We ran DFT-r2SCAN on TaPt2Be (P4/mmm) and found that its incompressibility is 249 GPa.